Q: What does r2SCAN give for the (201) surface plane of VO (vanadium(II) oxide) (R-3m, #166)?
A: The specific surface energy is 1.65 J/m^2.

Q: What does r2SCAN give for the (110) Ni<sub>5</sub>SiB<sub>2</sub> surface (I4/mcm, #140) (no spin)?
A: The specific surface energy is 2.07 J/m^2.